Computed values

Task: estimate the GGA-PBEsol result for Au on H on 1-plane Si on GaP(110).
Answer: log10 of the density of states at midgap 13.70 per eV and cm²

Q: What does GGA-PBEsol give for Ti on 3-plane ZnS on GaP(110)?
A: The log10 of the density of states at midgap is 13.08 per eV and cm² and the ideal work of adhesion is 1.18 J m-2.

Task: estimate the GGA-PBEsol result for the Al/GaP stack on (110) silicon (GaP thickness: 2 atomic layers).
Answer: log10 of the density of states at midgap 13.68 per eV and cm² and ideal work of adhesion 1.92 J m-2